First-principles data

According to optB86b-vdW on r²SCAN geometries, Si migration by the vacancy mechanism in NbN [P-6m2] (on Nb's site, paired with a vacancy of Nb) (remark: not checked against measurements; activation energies built on it missed their lab check) has a migration barrier (within the (001) plane) of 3.33 eV, a upper bound on the migration barrier (in all three dimensions) of 3.87 eV and a top of the highest hop in which the guest moves (above the lowest guest-vacancy pair) of 3.33 eV.
According to r2SCAN, LaRh3 [P6_3/mmc] (r2SCAN-relaxed structure) has a ballistic conductance per area (across the (0001) plane) of 0.465 ×10¹⁵ S/m², a ballistic conductance per area (across the (10-10) plane) of 0.560 ×10¹⁵ S/m², a ballistic conductance per area (across the (11-20) plane) of 0.585 ×10¹⁵ S/m² and a ballistic conductance per area (across the (10-11) plane) of 0.565 ×10¹⁵ S/m².
At the r²SCAN on r²SCAN+rVV10 geometries level, an O atom (in CH3O3S; bonded to S, and to Hf of the surface; one of 2 alike) of reacted MeSO3H (split into CH3O3S (on Hf) and H (on O)) on hydroxylated (-111) face of monoclinic-phase HfO2 bearing 2.3 terminal and 2.3 bridging OH groups per square nanometer (adsorbed at an areal density of 0.76/nm²) (remark: other products may be lower) shows a Bader charge of O (ground state) of -1.36 e, a Bader charge of O (with the core hole, counting its charge) of -0.78 e and an adsorbate's gain of Bader electrons with the core hole (which overstates the charge transfer) of 0.17.
According to a collision-limit estimate on ωB97M(2)//PBE0-D3(BJ), the gas-phase reaction [GaMe2F]2 → 2 GaMe2F (remark: not checked against measurements) has a log10 of an upper bound on the high-pressure rate constant in s⁻¹ (200 °C) of 2.0, a log10 of an upper bound on the high-pressure rate constant in s⁻¹ (300 °C) of 5.0 and a log10 of an upper bound on the high-pressure rate constant in s⁻¹ (400 °C) of 7.1.
At the scalar-relativistic PBE0 level, a neutral C atom interacting with a neutral Ti atom in vacuum (state: lowest found, energy reference: free atoms) (remark: not checked against measurements) shows an interaction energy (0.35 Å apart) of 842.5 eV, an interaction energy (0.4 Å apart) of 607.1 eV, an interaction energy (0.45 Å apart) of 451.6 eV, an interaction energy (0.5 Å apart) of 341.1 eV, an interaction energy (0.6 Å apart) of 192.6 eV and an interaction energy (0.7 Å apart) of 105.9 eV.
At the HSE06 level, one Cl atom replacing one O atom in a-InGaZnO4 at a reduced density of 5.53 g/cm³ (host O site with Ga/Zn/In/In neighbours originally at 1.86/1.94/2.32/2.40 Å) (remark: a learned potential made the glass; not checked against measurements; one site in one model; a lower form of another sort isn't counted) shows a reaction energy of filling the O vacancy (negative if favourable) (from ½Cl2, charge 0 when empty and +1 when filled, Fermi level at the conduction band minimum) of -1.45 eV and a reaction energy of filling the O vacancy (negative if favourable) (from ½Cl2, charge +2 when empty and +1 when filled, Fermi level at the conduction band minimum) of -1.62 eV.
At the r²SCAN-D4//ωB97X-D3(BJ) level, the gas-phase dissociative ionization e⁻ + Si(nPr)Cl2 → SiCl2 + nPr⁺ (rearranged) + 2 e⁻ (remark: not checked against measurements) shows a thermochemical threshold energy at 0 K of 9.24 eV.
At the PBEsol level, O at the coincidence interface of Cu(111) with O-terminated α-Al2O3(0001) (one solute atom per 0.72 nm², with Al2O3 strained -4.2% and -4.2% to fit a 13:4 surface-cell match at 13.9° rotation) (remark: not checked against measurements; an idealized interface, with no sites tried inside the Al2O3) shows a segregation energy from an interstitial site in bulk Cu (negative if bound) (most stable site) of -1.14 eV.